GeSi2S6 (space group Fdd2, #43) by r2SCAN+rVV10 → E_f -0.63 eV/atom
γ-WO3(100) slab by r2SCAN → surface formation energy 1.08 J/m2
Cd4Mn8Se3S9 (space group P-4m2, #115) by r2SCAN → ρ 4.18 g/cm^3, energy above the convex hull of competing phases 16 meV atom⁻¹, E_coh 3.66 eV/atom
GeSi (space group P-3m1, #164), temperature: 300 by HSE06 → largest eigenvalue of the κ_l tensor at 300 K (HSE06 + BTE) 56.48 W/mK, mean lattice contribution to the thermal conductivity at 300 K with all elements monoisotopic (Boltzmann equation, HSE06) 49.52 W/mK, fraction of the scattering of heat-carrying phonons arising from four-phonon (4ph) processes in an HSE06 Boltzmann transport calculation at 300 K 6.1 %, Λ_50 at 300 K (phonon BTE, HSE06) 156.9 nm, HSE06 lattice thermal conductivity in the a direction at 300 K from the phonon BTE 56.48 W/mK, lattice thermal conductivity along the b axis at 300 K from the Boltzmann transport equation with HSE06 56.48 W/mK